Computed values

r²SCAN+rVV10 gives a loss peak (mostly the Si-H stretch of SiH bonded to two Si and Sn) in the infrared difference spectrum (after less before, reacting groups only, field normal to the surface, 20 cm-1 line width) of the step H* + H* → H2(g) (at neighbouring atoms of two dimers in one row (Si-H and Sn-H)) on Si(001)-(2×1) surface covered with adsorbed hydrogen (supercell cross-section 2.4 nm²) (remark: not checked against measurements; the product may have lower forms) an infrared intensity lost (per cell, as that of one line of the same height) of 30 km/mol.

r²SCAN+rVV10 gives a loss peak (mostly the O-H stretch of hydrogen-bonded OH bonded to Ru and Si) in the infrared difference spectrum (after less before, reacting groups only, field normal to the surface, 20 cm-1 line width) of the step O-H* + O-Ru(EtCp)* → (O)2Ru* + EtCpH (earlier: Ru(EtCp)(dmpd) binds at O-H and loses dmpd as Hdmpd; dmpd = 2,4-dimethylpentadienyl) on amorphous SiO2 with 4.1 OH/nm² (supercell cross-section 1.5 nm²) (remark: not checked against measurements; one small patch, and a learned potential made the glass; the product may have lower forms) an infrared intensity lost (per cell, as that of one line of the same height) of 61 km/mol.

r²SCAN+rVV10 predicts that a loss peak (mostly the O-H stretch of weakly hydrogen-bonded OH bonded to two Al) in the infrared difference spectrum (after less before, reacting groups only, field normal to the surface, 20 cm-1 line width) of the step O-H* + (O)2MoF4* → (O)3MoF3* + HF (earlier: MoF6 binds at O-H and loses F as HF, then the grafted group loses F as HF to another O-H) on hydroxyl-covered (0001) face of alpha-Al2O3 with 15.3 bridged OH groups/nm² (supercell cross-section 1.4 nm²) (remark: not checked against measurements; the product may have lower forms) has an infrared intensity lost (per cell, as that of one line of the same height) of 18 km/mol.

r²SCAN+rVV10 gives a loss peak (mostly the N-H stretch of weakly hydrogen-bonded NH bonded to two Si) in the infrared difference spectrum (after less before, reacting groups only, field normal to the surface, 20 cm-1 line width) of the step N-H* + HfBr4 → N-HfBr3* + HBr on β-Si3N4(0001) with 6.0 NH2 and 6.0 NH per nm² (1.5 nm² cell) (remark: not checked against measurements; the product may have lower forms) an infrared intensity lost (per cell, as that of one line of the same height) of 33 km/mol.

r²SCAN+rVV10 gives a loss peak (mostly the antisymmetric C-H stretch of CH3 bonded to C) in the infrared difference spectrum (after less before, reacting groups only, field normal to the surface, 20 cm-1 line width) of the step Et* + H* → C2H6 (earlier: C2H6 dissociates at a bond to H) on Ir(111) with no preadsorbed species (supercell cross-section 1.0 nm²) (remark: not checked against measurements; the product may have lower forms) an infrared intensity lost (per cell, as that of one line of the same height) of 17 km/mol.

r²SCAN+rVV10 predicts that a loss peak (mostly the Si-H stretch of SiH bonded to Cl and two Rh) in the infrared difference spectrum (after less before, reacting groups only, field normal to the surface, 20 cm-1 line width) of the step SiH2Cl* → SiH2* + Cl* (earlier: SiH2Cl2 dissociates at its bond to Cl) on Rh(111) with no preadsorbed species (supercell cross-section 1.0 nm²) (remark: not checked against measurements; the product may have lower forms) has an infrared intensity lost (per cell, as that of one line of the same height) of 23 km/mol.

r²SCAN+rVV10 gives a loss peak (mostly the O-H stretch of weakly hydrogen-bonded OH bonded to Ga and In) in the infrared difference spectrum (after less before, reacting groups only, field normal to the surface, 20 cm-1 line width) of the step O-H* + O-SiH3* → (O)2SiH2* + H2 (earlier: SiH3(NiPr2) binds at O-H and loses NiPr2 as HNiPr2) on amorphous InGaZnO4 with 6.9 OH/nm² (supercell cross-section 1.2 nm²) (remark: not checked against measurements; one small patch, and a learned potential made the glass; the product may have lower forms) an infrared intensity lost (per cell, as that of one line of the same height) of 43 km/mol.

r²SCAN+rVV10 predicts that a loss peak (mostly the C-H stretch of CH3 bonded to Mo and Si) in the infrared difference spectrum (after less before, reacting groups only, field normal to the surface, 20 cm-1 line width) of the step Cl* + SiMe3* → SiMe3Cl (earlier: SiMe3Cl dissociates at its bond to Cl) on bare Mo(110) (1.1 nm² cell) (remark: not checked against measurements; the product may have lower forms) has an infrared intensity lost (per cell, as that of one line of the same height) of 5.8 km/mol.